DFT results

SCAN+rVV10 run on Sc2IrPtIn4 in Amm2 finished: density of states within about 0.4 eV of the Fermi level = 0.424 states/eV per atom
DFT (LDA) run on Zn3SeTe2 in P6_3mc, (10-10) surface plane, 10.9 Å film (remark: doubtful: it includes the strain energy of another functional's geometry) finished: surface energy = 0.40 J/m2